Simulation summary

formula  symmetry  case  method  remark  result  experiment
trigonal Zn₃S₂Te  P3m1  -  GGA-PBEsol  -  G_Hill 29.69 GPa; Hill Young's modulus EH 77.33 GPa; elastic stiffness constant C11 111.3 GPa; elastic stiffness constant C12 43.03 GPa  -
BaAuZn2Si  I4mm  (100) surface, 6.6 Å film  r2SCAN meta-GGA  -  electron work function 3.45 eV  -
tetragonal VMo₂B₂(101) slab  P4/mbm  6.9-Å-thick slab  r2SCAN meta-GGA  -  electron work function 3.91 eV  -
Y4Al3GaO12  P-1  -  r2SCAN meta-GGA  -  formation energy -3.53 eV/atom  -
monoclinic Ni₄AgCu₄Sn₃  Cm  Al-for-Sn substitution (AlSn) (next to 2 Ag, 6 Cu and 4 Ni), on 1 of 9 sublattice sites  r²SCAN+SOC  doubtful: it includes the strain energy of another functional's geometry  substitutional energy -0.96 eV  -
rock-salt aluminum nitride  -  -  DD-r²SCANH  -  calculated largest spacing between adjacent energy levels near the Fermi level 7.103 eV; calculated occupied-unoccupied gap 7.103 eV  AlN (hexagonal, P63mc): band gap = 6.28 eV (0 K)
tetragonal Ti₂Ag₃  P4/nmm  -  r2SCAN meta-GGA  -  formation energy 0.02 eV/atom  -
tetragonal CaIn₂Ga₂(100) slab  I4/mmm  9.1-Å-thick slab  HSE06 hybrid DFT  -  DOS within ~0.2 eV of EF 0.365 states/eV per atom  -
tetragonal Sc₅Sn₂Sb  I4/mcm  neutral Sb-on-Sc antisite defect (SbSc) (14-fold site), 32-atom cell, chemical potentials of the pure elements  r²SCAN+SOC  doubtful: it includes the strain energy of another functional's geometry  ΔEf 1.89 eV  -
Sr2CdPAs  Cmc21  -  HSE06 hybrid DFT  doubtful: it includes the strain energy of another functional's geometry  formation energy -1.05 eV/atom  -
L12 NbRu3  Pm-3m  Si substituting for Ru, 1 in 24  HSE06 hybrid DFT  -  DOS within ~0.4 eV of EF 0.795 states/eV per atom  -
orthorhombic La₃PAs₂  Immm  -  HSE06 hybrid DFT  doubtful: the gap is so narrow that the bands may be crossed or inverted  calculated minimum vertical band gap 0.526 eV  -